Compound, Space group, Method, Result
Br₂Li₅N, #71, HSE06, theoretical energy gap 3.4 eV
H5NCl2, Imm2, rVV10, E_form -0.6 eV atom⁻¹